First-principles data

Q: What does RPBE//r2SCAN+rVV10 give for the etch step (*O)2SiF(OH) + HF(g) + H2O(g) → (*O)2SiF2 + H2O(g) + H2O(g) (HF replacing OH, with H2O as the proton's relay) on (0001)-oriented α-quartz (SiO₂) with 9.7 × 10¹⁴ geminal surface hydroxyls per cm² (1.44 nm² surface cell) (remark: r2SCAN+rVV10 missed its lab check on barriers)?
A: The ΔE‡ relative to the adsorbed reactants is 1.22 eV, the transition state energy ETS referenced to the free reactants is 0.69 eV, the transition-state energy relative to the adsorbed products is 1.18 eV and the overall Ea (max. rise from any state to a later one, incl. desorption) is 1.22 eV.